## In2Ga2Al2SbAs5 (C2)
HSE06@PBE results
theoretical band gap: 0.96 eV

## 3C-SiC (F-43m), (110) surface, 7.7 Å film, hydrogen-capped
HSE06@PBE results
electron affinity: 2.71 eV

## Be5ZnO6 (P31m)
mBJ results
theoretical band gap: 6.63 eV

## WHfO4(0 1 0) slab (Pmmm), 10.3 Å film
optB86b-vdW results
work function: 5.69 eV

## hexagonal HfB2, substitutional scandium impurity at the hafnium site (ScHf), 1 in 8
DFT-r2SCAN results
density of states within about 0.4 eV of the Fermi level: 0.092 states/eV per atom

## NaTi2O4 (Fd-3m)
AM05 results
formation energy: -2.91 eV per atom

## ordered Sn0.25Si0.75(11-20) slab (R3m), 6.1 Å film, hydrogen-capped
DFT (LDA) results
electron affinity: 3.58 eV

## ordered Ge0.125Si0.875 (Pm)
DFT (LDA) results
theoretical widest gap near the Fermi level: 0.305 eV
theoretical gap between filled and empty levels: 0.305 eV

## TiGeSi(1 1 0) slab (F222), 4.3 Å film
DFT-PBE results
remark: doubtful
work function: 3.92 eV

## Fe3Al2Si3(0 1 0) slab (P-1), 11.8 Å film
BLYP results
work function: 4.34 eV

## Mg2Zn3S5 (Cm), neutral Mg-on-Zn antisite (site 3 of 3), 30-atom cell, from the pure elements
DFT (LDA) results
remark: doubtful: it includes the strain energy of another functional's geometry
formation energy: -1.31 eV

## YPtGa3 (I-4m2)
DFT-PBEsol results
density of states within about 0.4 eV of the Fermi level: 0.387 states/eV per atom

## CsYAg8 (C2/m), (010) surface, 4.7 Å film
DFT-PBE results
work function: 3.52 eV

## AgCuAl2 (P-6m2), substitutional indium impurity at the silver site (InAg), 25% In
DFT-PBEsol results
lattice constant a: 2.891 Å
lattice constant c: 8.514 Å
mean distance from the doped site to its 12 nearest neighbours: 2.909 Å
change in volume per atom: 4.482 %

## sellaite (MgF2), substitutional gold impurity at the magnesium site (AuMg), 1 in 8
PBE+D3(BJ) results
net spin moment of the cell: 1 μB
largest spin moment on one atom: 0.667 μB

## PbCdTe2, neutral lead vacancy (VPb) in a sheet, 36-atom cell
PBE+D3(BJ) results
remark: doubtful
net spin moment of the cell: 0.003 μB
largest spin moment on one atom: 0.001 μB